DFT results

Task: estimate the r²SCAN+rVV10 result for cadmium fluorosulfate (CdS2O6F2) (P-3).
Answer: mean Bader charge (Cd) 1.52 e, mean Bader charge (S) 4.10 e, mean Bader charge (O) -1.38 e and mean Bader charge (F) -0.72 e

Task: estimate the DFT (r2SCAN) result for Rb2RhO4 (rubidium rhodium oxide) (C2/m).
Answer: distance to the next valence band of its spin 0.00 eV